First-principles data

AgLaP2Se6 monolayer, CuInP2S6 structure type, without the polar distortion, at its own equilibrium lattice / DFT (r2SCAN) (remark: not checked against measurements) / relative energy (polar phase taken as zero): 85.5 meV per 10-atom cell
CuSbP2S6 monolayer, CuInP2S6 structure type, second-lowest form kept from a search in a 2×1 cell, on the polar form's lattice, space group P21 / r2SCAN+rVV10 (remark: not checked against measurements; only roughly relaxed, and may have returned to the polar or another known form) / relative energy (polar phase taken as zero): 32 meV per 10-atom cell / magnitude of the vacuum-level offset between its two sides: 0.00 V / out-of-plane distance Δz between the two surface atomic planes: 4.35 Å